Calculated properties

Task: estimate the r2SCAN result for beta-Sn (space group I41/amd).
Answer: mass density 7.15 g cm⁻³, energy above the convex hull of competing phases 126 meV/atom, cohesive energy (E_coh) 3.13 eV atom⁻¹ and electronic DOS g(EF) 0.44 per eV per atom
Experiment gives it a density of 7.3 g/cm³ (white tin, 293 K) and a cohesive energy of 302.1 kJ/mol (atomization enthalpy at 298 K).

Q: What does r2SCAN give for rhombohedral CaGa₂Sb₂O₇ (space group R32, no. 155)?
A: The mass density is 4.67 g cm⁻³, the energy above the convex hull of competing phases is 56 meV/atom and the cohesive energy (E_coh) is 4.72 eV atom⁻¹.

Task: estimate the r2SCAN+rVV10 result for Ba4P2O (space group Cmce).
Answer: mass density 4.73 g cm⁻³, energy above the convex hull of competing phases -14 meV/atom and cohesive energy (E_coh) 4.41 eV atom⁻¹

Task: estimate the r2SCAN result for orthorhombic CdGaON (space group Pca2₁, no. 29).
Answer: mass density 6.56 g cm⁻³, energy above the convex hull of competing phases 51 meV/atom and cohesive energy (E_coh) 3.82 eV atom⁻¹

Task: estimate the r2SCAN+rVV10 result for orthorhombic MgZn₂S₃ (space group Cmc2₁, no. 36).
Answer: mass density 3.41 g cm⁻³, energy above the convex hull of competing phases 28 meV/atom and cohesive energy (E_coh) 3.59 eV atom⁻¹

Task: estimate the r2SCAN result for tetragonal Zr₄Ag (space group I4/mmm, no. 139).
Answer: mass density 7.15 g cm⁻³, energy above the convex hull of competing phases 30 meV/atom, cohesive energy (E_coh) 5.15 eV atom⁻¹ and electronic DOS g(EF) 0.79 per eV per atom

Q: What does r2SCAN give for hexagonal Hf₃RhC₂ (space group P6₃/mmc, no. 194)?
A: The mass density is 12.79 g cm⁻³, the cohesive energy (E_coh) is 7.49 eV atom⁻¹ and the electronic DOS g(EF) is 0.30 per eV per atom.

Q: What does r2SCAN give for orthorhombic KCaAl₂F₉ (space group C222₁, no. 20)?
A: The mass density is 3.07 g cm⁻³, the energy above the convex hull of competing phases is -7 meV/atom and the cohesive energy (E_coh) is 5.25 eV atom⁻¹.

Q: What does r2SCAN give for tetragonal TaRh₄Al₅ (space group P4/mmm, no. 123)?
A: The mass density is 8.71 g cm⁻³, the energy above the convex hull of competing phases is 20 meV/atom, the cohesive energy (E_coh) is 5.75 eV atom⁻¹ and the electronic DOS g(EF) is 0.27 per eV per atom.

Task: estimate the r2SCAN result for tetragonal Ta₄GaSi (space group P4/mcc, no. 124).
Answer: mass density 13.88 g cm⁻³, energy above the convex hull of competing phases 10 meV/atom, cohesive energy (E_coh) 7.02 eV atom⁻¹ and electronic DOS g(EF) 0.54 per eV per atom

Q: What does r2SCAN give for orthorhombic Ni₂ZrGe (space group Pnma, no. 62)?
A: The mass density is 8.18 g cm⁻³, the energy above the convex hull of competing phases is 70 meV/atom, the cohesive energy (E_coh) is 5.32 eV atom⁻¹ and the electronic DOS g(EF) is 0.48 per eV per atom.

Task: estimate the r2SCAN result for chalcopyrite MgSnAs₂.
Answer: mass density 4.40 g cm⁻³, energy above the convex hull of competing phases -40 meV/atom and cohesive energy (E_coh) 3.09 eV atom⁻¹

Q: What does r2SCAN+D4 give for rock-salt germanium(II) telluride?
A: The mass density is 6.34 g cm⁻³.
Experiment gives GeTe (Fm-3m) a density of 6.19 g/cm³ (β, cubic).

Task: estimate the r2SCAN result for hexagonal Hf₅Ge₃ (space group P6₃/mcm, no. 193).
Answer: mass density 12.15 g cm⁻³, energy above the convex hull of competing phases 8 meV/atom, cohesive energy (E_coh) 6.17 eV atom⁻¹ and electronic DOS g(EF) 0.37 per eV per atom

Task: estimate the r2SCAN result for alumotantite (aluminum orthotantalate).
Answer: mass density 7.52 g cm⁻³, energy above the convex hull of competing phases -27 meV/atom and cohesive energy (E_coh) 7.03 eV atom⁻¹
In experiments on it, the density is 7.47 g/cm³ (alumotantite).

Q: What does r2SCAN give for monoclinic Ga₂Si₂O₇ (space group C2/c, no. 15)?
A: The mass density is 4.21 g cm⁻³, the energy above the convex hull of competing phases is 27 meV/atom and the cohesive energy (E_coh) is 5.74 eV atom⁻¹.

Q: What does PBEsol give for cubic Ta₃VC₄ (space group Pm-3m, no. 221)?
A: The mass density is 12.68 g cm⁻³, the energy above the convex hull of competing phases is 51 meV/atom and the electronic DOS g(EF) is 0.42 per eV per atom.

Task: estimate the r2SCAN result for ScTi9N9 (space group P-1).
Answer: mass density 5.19 g cm⁻³, energy above the convex hull of competing phases 18 meV/atom, cohesive energy (E_coh) 6.60 eV atom⁻¹ and electronic DOS g(EF) 0.40 per eV per atom

Task: estimate the r2SCAN+rVV10 result for Sn3Te4 (space group R-3m).
Answer: mass density 6.44 g cm⁻³, energy above the convex hull of competing phases -1 meV/atom, cohesive energy (E_coh) 3.17 eV atom⁻¹ and electronic DOS g(EF) 0.56 per eV per atom

Task: estimate the r2SCAN+rVV10 result for K2Ca(SeO3)2 (space group R-3m).
Answer: mass density 3.46 g cm⁻³, energy above the convex hull of competing phases -6 meV/atom and cohesive energy (E_coh) 4.27 eV atom⁻¹

Q: What does r2SCAN give for monoclinic LaTaN₃ (space group P2₁/c, no. 14)?
A: The mass density is 8.79 g cm⁻³, the energy above the convex hull of competing phases is 59 meV/atom and the cohesive energy (E_coh) is 6.62 eV atom⁻¹.

Task: estimate the r2SCAN+rVV10 result for tetragonal MgGeAs₂ (magnesium germanium diarsenide) (space group I-42d, no. 122).
Answer: mass density 4.20 g cm⁻³, energy above the convex hull of competing phases 13 meV/atom and cohesive energy (E_coh) 3.35 eV atom⁻¹

Task: estimate the r2SCAN result for Y3InO6 (space group R-3).
Answer: mass density 5.48 g cm⁻³, energy above the convex hull of competing phases 9 meV/atom and cohesive energy (E_coh) 6.54 eV atom⁻¹

Q: What does r2SCAN give for tetragonal Nb₄Sn₃ (space group I4/mmm, no. 139)?
A: The mass density is 8.80 g cm⁻³, the energy above the convex hull of competing phases is 42 meV/atom, the cohesive energy (E_coh) is 5.22 eV atom⁻¹ and the electronic DOS g(EF) is 0.67 per eV per atom.